Formula & Space group & Case & Method & Remark & net magnetization [μ_B/atom] \\
\hline
Sm$_{6}$O$_{6}$TeS$_{2}$ & P-31m & - & rMS-RPBEl & - & 2.00 \\
β-CrRbCl$_{3}$ & - & (100) surface, 6.0 Å film & r²SCAN+rVV10 & not the ground state & 0.80 \\
Rh2CoAl & - & (11-20) film, about 8 Å thick, with Pt for the outermost Al & HSE12 & - & 0.89 \\
Ni$_{2}$CaO$_{5}$ & Pmmn & - & N12 & - & 0.22 \\